PET-OMAD-S (machine-learned potential) predicts that Ruddlesden-Popper Ba2SnO4 (I4/mmm) (-1% uniaxial strain along [110]) has a ΔE vs. the undeformed cell of 0.751 meV per atom and a uniaxial stress (tension positive) of -1.493 GPa.

PET-OMat-S (machine-learned potential) predicts that Al₃Ga₄N₃As₄ (Imm2) (biaxial ε_∥ = +2%, (010) plane) has a ΔE vs. the undeformed cell of 7.501 meV per atom and an average in-plane stress (tensile positive) of 3.369 GPa.

PET-OMAD-S (machine-learned potential) predicts that cubic perovskite PbCsCl₃ (+3% axial strain along [110] at fixed cross-section) has a ΔE vs. the undeformed cell of 3.526 meV per atom and a uniaxial stress (tension positive) of 1.013 GPa.

r2SCAN gives Ga₄In₃BSb₈ (P3m1) (+2.4% axial strain along [11-20] at fixed cross-section) a ΔE vs. the undeformed cell of 4.349 meV per atom and a uniaxial stress (tension positive) of 1.914 GPa.

N12 predicts that Zn₃HgS₃Te (R3m) (biaxial ε_∥ = -0.8%, (0001) plane) has a ΔE vs. the undeformed cell of 1.197 meV per atom and an average in-plane stress (tensile positive) of -0.871 GPa.

PET-OMat-S+D3(BJ) (machine-learned potential) gives Nb₃TaAs₂P₂ (Cm) (biaxial ε_∥ = +1.5%, (001) plane) a ΔE vs. the undeformed cell of 6.610 meV per atom and an average in-plane stress (tensile positive) of 4.177 GPa.

PET-OMat-S (machine-learned potential) gives NbTa₂N₃ (P-6) (biaxial ε_∥ = +1.5%, (0001) plane) a ΔE vs. the undeformed cell of 9.987 meV per atom and an average in-plane stress (tensile positive) of 8.985 GPa.

rev-vdW-DF2 predicts that rhombohedral graphite (C) (R-3m) (+0.5% uniaxial strain along [11-20]) has a ΔE vs. the undeformed cell of 0.663 meV per atom and a uniaxial stress (tension positive) of 5.036 GPa.